Q: What does v2-sregTM give for AlCuZr [No. 74] (remark: doubtful: a missing or small moment may come from starting with too little spin, or none)?
A: The largest spin moment on one atom is 0.002 μB.

Task: estimate the HSE06 result for Cr2VTiN4 [No. 47] (P = 4 GPa) (remark: doubtful).
Answer: largest spin moment on one atom 2.713 μB